## organosilicate glass (SiCOH) with one methyl group to each Si (modelled as Si22C22O33H66), one H2O molecule, at one cell's lowest site, centred 2.51 Å from the nearest atom of the undisturbed glass, closest contact H to O 2.07 Å, at rest
r²SCAN+rVV10 results
remark: the glass is a bond-switching model
Bader charge of the molecule: -0.02 e
longest bond length in the molecule: 0.971 Å
largest displacement of an atom of the glass: 0.36 Å
strain energy of the glass: 0.05 eV